Simulation summary

crystal	symmetry	case	theory	remark	result
Ce1 Ir2 Sn2	Cmme	lanthanum dopant on a cerium site, 1 in 6	DFT (PBEsol)	doubtful	total spin magnetic moment of the cell 3.622 μB
Al1 Li1 O6 Si2	C222	mercury dopant on an aluminum site, 1 in 4	MS1	-	total spin magnetic moment of the cell 1 μB; maximum local spin moment 0.213 μB